Computed values

r2SCAN+rVV10 gives a vacuum-separated ZrO2 (111) slab containing 6 cation layers and constructed from the monoclinic structure (space group P21/c) (bare surfaces, 1 Al_Zr paired with 1 H_i per 49 Å² of cell area, dopants in the surface cation layer) (remark: not checked against measurements; includes a lasting rearrangement of the host) a solution energy (corundum and H2O consumed, monoclinic ZrO2 formed) of 0.038 eV per Al and a doping-induced change in the vacuum level difference (dopant-side surface minus opposite surface) of -0.40 eV.